r²SCAN+D3(BJ) run on In3GaTe2S2 (space group No. 156) finished: me* = 0.15 m₀
r²SCAN+D3(BJ) run on YAl3O6 (space group No. 146) finished: me* = 0.48 m₀
AM05 run on In5Al2P4As3 (space group R3m) (remark: doubtful: the gap is so narrow that the bands may be inverted) finished: me* = 0.04 m₀
r²SCAN+rVV10 run on MgGe2ZrO5 (space group No. 156), +0.75% biaxial strain in the (0001) plane (remark: doubtful) finished: me* = 0.68 m₀
revPBE+D3 run on Mg2SnGeO6 (space group No. 146), +2% uniaxial strain along [11-20], other dimensions held finished: me* = 0.29 m₀
PBEsol run on YScTaNbO8 (space group P2), -2.4% uniaxial strain along [001] finished: me* = 2.16 m₀
GFN1-xTB (tight binding) run on GeSi5C6 (space group P3m1) finished: me* = 0.64 m₀
GLLB-SC run on GeBi2Te4, sheet, +1.6% uniaxial strain in its plane, at right angles to a shortest lattice vector, other dimensions held finished: me* = 0.13 m₀
LDA run on Ti3SnO8 (space group No. 12), +2.4% biaxial strain in the (001) plane, other dimensions held finished: me* = 0.71 m₀
r²SCAN+D3(BJ) run on Mo2SSe3 (space group No. 164), +1.5% biaxial strain in the (0001) plane, other dimensions held finished: me* = 0.64 m₀
PBEsol run on Zn4GeSiO8 (space group No. 82), -0.75% uniaxial strain along [001] finished: me* = 0.29 m₀
mBJ run on hexagonal InGaO3, -2% biaxial strain in the (0001) plane finished: me* = 0.32 m₀
PBEsol run on SrTaSbO6 (space group No. 216) finished: me* = 0.37 m₀
PBE run on RbPbI2Br (space group P4/mmm), at 4 GPa (remark: doubtful: the gap is so narrow that the bands may be inverted) finished: me* = 0.05 m₀
r²SCAN+rVV10 run on KMgBO3 (space group No. 194) finished: me* = 0.46 m₀
PBEsol run on YSc4In3N8 (space group No. 6) finished: me* = 0.39 m₀